compound & case & method & remark & activation barrier from the adsorbed state [eV] \\
\hline
bare (110) face of tungsten & reaction Si(nPr)(OMe)3 → Si(nPr)(OMe)2* + OMe* (Si(nPr)(OMe)3 = trimethoxy(propyl)silane), 1.13 nm² surface unit cell & rev-vdW-DF2//r2SCAN+rVV10 & r2SCAN+rVV10 missed its lab check on barriers; the adsorbed molecule has a nearly broken bond & 0.12 \\